DFT results

When N (space group Cmcm) is calculated with PBEsol on HSE06 bands + SOC, the μn (directional avg., T = 300 K) is 11.42 cm² V⁻¹ s⁻¹, the μe along the stress axis at 300 K is 8.601 cm² V⁻¹ s⁻¹ and the average electron mobility perpendicular to the stress at 300 K is 12.82 cm² V⁻¹ s⁻¹.
We ran PET-OMAD-S (machine-learned potential) on YBiO2S (space group P3m1) and found that its c44 is 65.75 GPa, its Poisson's ratio (Hill) is 0.304, its polycrystalline longitudinal sound velocity is 5.025 km/s, its transverse elastic wave velocity in the polycrystal is 2.665 km/s and its ΘD (elastic) is 344.4 K.
When Ca2AuAl7 (space group P-4m2) is calculated with r2SCAN, the ΔEf is -0.35 eV per atom.
We ran HSE06 on Sc7In (space group Fm-3m) and found that its theoretical energy gap is 0.00 eV.
We ran rVV10 on Pb2GeO4 (space group P1) (using the SnPb2O4 cell parameters) (remark: without LO-TO splitting) and found that its highest Γ-point phonon frequency is 610 1/cm.
When Cs4TlI4Cl (space group I4) (-1.6% uniaxial strain along [100]) is calculated with PET-OMAD-S (machine-learned potential), the elastic strain energy is 0.571 meV/atom and the uniaxial stress (tension positive) is -0.232 GPa.
When LaRhBiO6 (space group P312) is calculated with PBEsol, the cell volume per atom is 14.3 A^3/atom.
We ran r2SCAN on beta-HfMo2O8 (space group C2/c) (+2% biaxial strain parallel to (001)) and found that its lowest zone-center optical phonon frequency (negative if imaginary) is 66.69 1/cm, its average high-frequency dielectric constant is 4.410 and its mean long-wavelength refractive index is 2.100.